Calculated properties

We ran PET-OMat-S (machine-learned potential) on ZnMg5S2Te4 (Cm) and found that its volume is 29.5 Å³/atom.
We ran r2SCAN on CuHfGeSi (P4/nmm) and found that its formation energy is -0.45 eV/atom.
We ran HLE16 on BeTiIrGa intermetallic (F-43m) and found that its hole mass (harmonic mean over directions) is 0.673 m_e.
When ZrNbGe2O8 (P-42m) is calculated with PBEsol, the formation energy is -2.28 eV/atom.